First-principles data

orthorhombic La2MnCo3Ge4 [C222]; DFT-r2SCAN (remark: doubtful: the cell and its end members may not have kept one structure); formation energy referenced to the I4/mmm phases of LaMn2Ge2 and LaCo2Ge2: 11.36 meV/atom
La2Mn3CoGe4 [C222]; DFT-PBEsol; formation energy referenced to the I4/mmm phases of LaMn2Ge2 and LaCo2Ge2: 13.70 meV/atom; ν (Hill average): 0.286; longitudinal sound velocity vl (polycrystalline): 4.988 km/s; polycrystalline shear wave velocity: 2.729 km/s; θD from the mean sound velocity: 350.7 K